formula  system  functional  remark  decadic logarithm of the forward rate coefficient in s⁻¹ at 200 °C  decadic logarithm of the forward rate coefficient in s⁻¹ at 300 °C  decadic logarithm of the forward rate coefficient in s⁻¹ at 400 °C  log10(k$_{rev}$/s⁻¹) at 300 °C, per site at unit coverages
CCHCHCHC* → CHCHCHC* + C* on N-precovered Ru(0001) (3.9 N/nm²)  in-plane cell area 1.02 nm²  harmonic transition-state theory on RPBE//rev-vdW-DF2  the layer rearranges into a higher form than its reference, and a lower one may exist; the search may have missed a lower arrangement of the layer  -6.1  -2.7  -0.4  7.5